Within r²SCAN+rVV10, SrPdBi (space group P-6m2) is found to have a states at Fermi level with spin-orbit coupling of 0.38 per eV per atom.

Hf4In3 (space group P6/mmm) was studied in DFT-r2SCAN, where its states at Fermi level with spin-orbit coupling equals 0.29 per eV per atom.

Within DFT-r2SCAN, TlFe3Te3 (space group P21/m) is found to have a states at Fermi level with spin-orbit coupling of 0.64 per eV per atom.

Within DFT-r2SCAN, NiIrSn2 (space group P-3m1) is found to have a states at Fermi level with spin-orbit coupling of 0.45 per eV per atom.

Within DFT-r2SCAN, YScPt4Si2 (space group Amm2) is found to have a states at Fermi level with spin-orbit coupling of 0.27 per eV per atom and a cohesive energy with spin-orbit coupling of 5.93 eV/atom.

Ta2InC (space group P63/mmc) was studied in DFT-r2SCAN, where its states at Fermi level with spin-orbit coupling equals 0.43 per eV per atom.

BaIr4B4 (space group P42/n) was studied in DFT-r2SCAN, where its states at Fermi level with spin-orbit coupling equals 0.45 per eV per atom.

Within DFT-r2SCAN, WMnPt4 (space group P4/mmm) is found to have a states at Fermi level with spin-orbit coupling of 0.51 per eV per atom and a cohesive energy with spin-orbit coupling of 5.64 eV/atom.

Within DFT-r2SCAN, BaAu2Si2 (space group Fddd) is found to have a states at Fermi level with spin-orbit coupling of 0.28 per eV per atom.

Within DFT-r2SCAN, ScHf2Ni4Ge4 (space group Immm) is found to have a states at Fermi level with spin-orbit coupling of 0.54 per eV per atom.

Within DFT-r2SCAN, Ba5Sr2Au2 (space group P-3m1) is found to have a states at Fermi level with spin-orbit coupling of 1.00 per eV per atom.

Pt5Au3 (space group Pmmm) was studied in DFT-r2SCAN, where its states at Fermi level with spin-orbit coupling equals 0.89 per eV per atom.